First-principles data

CN$_{2}$Nb$_{3}$ (P$\bar{6}$m2), -4.5% biaxial strain in the (0001) plane, other dimensions held by DFT-PBE => near-Fermi-level density of states (DOS, window half-width ≈ 0.2 eV) 0.359 states/eV per atom, strain energy E$_{s}$ 114.8 meV atom⁻¹, average in-plane stress (tensile positive) -40.36 GPa